DFT results

1. HfPt2S6 (space group R-3), sheet, 2 layers: HSE06+D3 electron band mass 0.84 m_e
2. NbY₃O₇ (space group C222₁): SCAN electron band mass 1.16 m_e
3. HgZnSSe (space group Pm): r2SCAN electron band mass 0.08 m_e
4. CdMgCa₄P₂As₂ (space group Cm): vdW-DF electron band mass 0.19 m_e